Crystal; Space group; Method; Density of states within about 0.2 eV of the Fermi energy [states/eV per atom]; Mean magnitude of the group velocity on the Fermi surface [10⁵ m/s]
intermetallic RhPd; I4_1/amd, No. 141; TM; 1.699; 3.005